Calculated properties

| Formula | Case | Method | Remark | Log10 of the uptake rate on bare Si over that on Si2N2O (400 °C) |
|---|---|---|---|---|
| bare Si(100), with buckled dimers (p(2×2)) versus amorphous Si2N2O with 1.7 NH2, 3.4 OH and 3.4 NH per nm² | initial uptake of AsH3 with no inhibitor, precursor pressure at the surface 10 Pa | transition-state theory on r2SCAN+rVV10 (no better than guessing on published processes) | this method missed its lab check on sticking probabilities; first steps on ideal surfaces, not a film's selectivity; one patch of a glass that a learned potential made; the slab has a lower form; this approach missed its lab check on selectivity | 16.2 |